First-principles data

RaLi₄Sb₂ (R-3m, rhombohedral), -0.5% biaxial strain in the (0001) plane; r2SCAN (remark: without LO-TO splitting); highest optical phonon frequency at Γ: 365 cm^-1
NiCu4 (I4/m), +2.4% biaxial strain in the (001) plane, other dimensions held; LDA; density of states N(E) averaged over approximately EF ± 0.2 eV: 0.446 states/eV per atom
V₂MoC₂ (R-3m, rhombohedral); PBEsol (remark: without LO-TO splitting); highest optical phonon frequency at Γ: 652 cm^-1
InCo₃N (Pm-3m, cubic), on the lattice of Co3PdN; PBEsol; density of states N(E) averaged over approximately EF ± 0.2 eV: 0.665 states/eV per atom; spin polarization near the Fermi level: -26.78 %; maximum site-projected spin moment: 0.791 μ_B